DFT results

MnPt3Se8 (R-3m, No. 166), 600 K by r²SCAN+rVV10 → frequency below which heat is carried in 100 nm grains (50%) 57 cm-1, frequency below which heat is carried in 100 nm grains (90%) 101 cm-1
Ba(IO3)2·H2O (C2/c, No. 15) by r²SCAN → strongest infrared line 3581 cm-1, strongest infrared line's intensity 1627 km/mol, total infrared intensity 6715 km/mol, highest polar longitudinal frequency 3600 cm-1